DFT results

* orthorhombic CuRb2Br3 (100) surface (space group Pnma), Rb-terminated, with Br and Br beneath: r²SCAN+rVV10 specific surface energy 0.33 J/m²
* rhombohedral ZnP2N4 (10-11) surface (space group R-3), ZnN3-terminated, with PN beneath: r2SCAN Zn surface-atom displacement along the outward normal, referenced to the slab center -0.75 Å